Simulation summary

[LDA] 6-layer WS2 film with layer sequence AbA CaC AbA BcB CaC AbA, bottom-up stacking notation, uppercase anions (remark: not checked against measurements; the LDA lacks long-range dispersion): binding energy per interface between layers = 12.09 meV/Å^2
[optB86b-vdW] AcBbA BcCaB to AcBbA CaAbC sliding transition in a bilayer of α-In2Se3-type In2S3 with the fourfold sides facing, under -4% biaxial strain, stacking listed bottom to top, anions in uppercase (remark: not checked against measurements; a layer's own planes slip at some shifts, so it may keep its form only by symmetry; this method probably binds layers somewhat too strongly): interlayer binding energy per unit area = 19.36 meV/Å^2
[LDA] ZrSSe/ZrS2 heterobilayer (ZrSSe on top, ordered S-Zr-Se from the bottom) under interlayer sliding from AbC AbC to AbC BcA stacking, stacking sequence read from the bottom up, capital letters denote anions, lattice-matched by strain (remark: not checked against measurements; the LDA lacks long-range dispersion): AbC AbC stacking interlayer binding energy = 12.68 meV/Å^2